Calculated properties

hybrid DFT (HSE06) gives a neutral Ti monovacancy (V_Ti) (site 1 of 4) in monoclinic Nb1 Si8 Ti6 Zr1 (P2/m) (32-atom cell, from the pure elements) (remark: doubtful: it includes the strain energy of another functional's geometry) a formation energy of 2.26 eV.

PET-OMat-S (machine-learned potential) gives a neutral Pd monovacancy (v_Pd) (site 3 of 4) in tetragonal Pd9 V1 Zn2 (P4/mmm) (48-atom cell, from the pure elements) a formation energy of 1.30 eV.

DFT (r2SCAN) predicts that a neutral O interstitial (O_i) in trigonal Hg3 Se1 Te2 (P3m1) (36-atom cell, from the pure elements) has a formation energy of 0.00 eV.

PET-MAD-S 1.6 (machine-learned potential) predicts that neutral antisite Hf on the Rh sublattice (Hf_Rh) (site 2 of 3) in tetragonal Ge3 Hf1 La2 Rh4 (P-4m2) (30-atom cell, from the pure elements) has a formation energy of 1.38 eV.

r2SCAN+D3(BJ)-ATM gives a neutral Cu interstitial (Cu_i) in monoclinic F3 N2 O1 Sr6 (C2/m) (36-atom cell, from the pure elements) (remark: doubtful: it includes the strain energy of another functional's geometry) a formation energy of 2.36 eV.

hybrid DFT (HSE06) predicts that a neutral vanadium monovacancy (v_V) (6-fold site) in hexagonal C2 Si1 V3 (P6_3/mmc) (48-atom cell, from the pure elements) (remark: doubtful: it includes the strain energy of another functional's geometry) has a formation energy of 4.90 eV.

DFT (r2SCAN) gives a neutral Ga monovacancy (V_Ga) in tetragonal Al2 Ga1 In1 N4 (P-42c) (32-atom cell, from the pure elements) a formation energy of 7.57 eV.

r2SCAN+rVV10 gives neutral antisite Pd on the Hf sublattice (Pd_Hf) (site 1 of 3) in tetragonal Co4 Hf5 Pd1 (P4/mmm) (40-atom cell, from the pure elements) (remark: doubtful: it includes the strain energy of another functional's geometry) a formation energy of 1.29 eV.

DFT (PBEsol) gives neutral antisite As on the Ga sublattice (As_Ga) (next to 4 As) in orthorhombic As4 Ga5 N1 (Imm2) (30-atom cell, from the pure elements) a formation energy of 1.90 eV.

DFT (PBEsol) gives a neutral vanadium monovacancy (v_V) (site 1 of 4) in triclinic C4 Ga1 V8 (P-1) (26-atom cell, from the pure elements) a formation energy of 3.88 eV.

rVV10 predicts that a neutral Sn interstitial in ZrTaSn2S8 (P2/m) (24-atom cell, from the pure elements) has a formation energy of 1.23 eV.

DFT (PBEsol) gives a neutral Ag monovacancy (V_Ag) (site 2 of 3) in monoclinic Ag2 Al1 Pd3 (C2/m) (36-atom cell, from the pure elements) a formation energy of 0.65 eV.